DFT results

HSE06@PBE run on rutile-type zirconium oxide, (100) slab, 9.8 Å slab finished: electron affinity = 2.90 eV; vs lab value: ZrO2 (phase not stated): electron affinity = 2.5 eV
PBE run on CrGeTe3, Al dopant on a Cr site (AlCr) in a sheet, 16.7% Al doping finished: electron affinity = 4.46 eV
vdW-DF2 run on CCaFKO3 in P-6m2, no. 187, (11-20) slab, 10.3 Å slab finished: electron affinity = 1.97 eV
HSE06@PBE run on cadmium metagermanate in R-3c, no. 167, (11-20) slab, 10.6 Å slab (remark: doubtful: the cells may differ in a second way, such as a distortion that only some of them made, so their differences needn't come from the stated change) finished: electron affinity = 4.84 eV